1. NbTiO4 [Cmmm]: RPBE average volume per atom 11.6 Å3/atom
2. ordered Ge0.25Si0.75O2 [P2/m], B_Si defect (site 1 of 2), with 8.33% boron: DFT (PBEsol) computed largest Eg near the Fermi energy 3.327 eV, computed energy separation between the highest filled and lowest empty states 0.000 eV